First-principles data

| compound | symmetry | method | remark | result |
|---|---|---|---|---|
| monoclinic Ta2NbS6 | Cm, monoclinic | r2SCAN+D3(BJ) | - | average distance from Ta to its 6 nearest neighbors 2.464 angstrom; average distance from Nb to its 6 nearest neighbors 2.476 angstrom |
| V2TaCrNb2C6 | C2 | GGA-PBEsol | not the ground state | average distance from Ta to its 6 nearest neighbors 2.176 angstrom; average distance from Cr to its 6 nearest neighbors 2.112 angstrom |